Computed values

TiTaNbRh [F-43m] by HSEsol → mean density of states in a window of roughly ±0.2 eV centred on EF 0.843 states/eV per atom